According to MS1, a neutral Zr interstitial in ZrGaAl [Pnma] (24-atom cell) has a density of states within about 0.4 eV of the Fermi level of 0.431 states/eV per atom. According to r2SCAN+SOC, a neutral platinum vacancy (VPt) (site 4 of 5) in tetragonal Pt14HfMg [P4/mmm] (32-atom cell) has a density of states within about 0.4 eV of the Fermi level of 0.926 states/eV per atom. According to DFT-r2SCAN, a mercury dopant on an aluminum site (HgAl) (site 4 of 4) in hexagonal Al7Cu2Ag5 [P-6m2] (3.57% Hg) has a density of states within about 0.4 eV of the Fermi level of 0.226 states/eV per atom. At the DFT-PBEsol level, a neutral Co-on-Si antisite in Co4SiGe [Pmc21] (24-atom cell) shows a density of states within about 0.4 eV of the Fermi level of 1.026 states/eV per atom, a spin polarisation near the Fermi level of -21.84 %, a net spin moment of the cell of 11.35 μB and a largest spin moment on one atom of 1.724 μB.